low-cristobalite SiO₂(101) carrying 4.9 single (non-geminal) silanols per nm², reaction aniline → NHPh* + H* (by N-H scission, opening one of the surface's Si-O bonds), 1.63 nm² slab cell, gas phase at 10 Pa by transition-state theory on HSE06-D3(BJ)//r²SCAN+rVV10 (remark: r2SCAN+rVV10 missed its lab check on sticking probabilities; the product can fall back, so it assumes a further step that takes 1 s; with estimated vibrations) => log10 of the net rate per site in s⁻¹, ignoring competing reactions (150 °C) -21.9, log10 of the net rate per site in s⁻¹, ignoring competing reactions (250 °C) -20.5, log10 of the net rate per site in s⁻¹, ignoring competing reactions (350 °C) -19.6, log10 of the net rate per site in s⁻¹, ignoring competing reactions (450 °C) -18.9